{"formula": "Pb3C2Ge", "sg": "P3m1, trigonal", "xc": "PET-OMAD-S (machine-learned potential)", "formation energy [eV per atom]": 1.20}